Simulation summary

Crystal & Space group & Functional & Remark & Formation energy referenced to the P6/mmm phases of ScRh$_3$B$_2$ and ScNi$_3$B$_2$ [meV per atom] \\
\hline
ScNiRh$_2$B$_2$ & Cccm, No. 66 & GGA-PBEsol & doubtful: the cell and its end members may not have kept one structure & 7.545 \\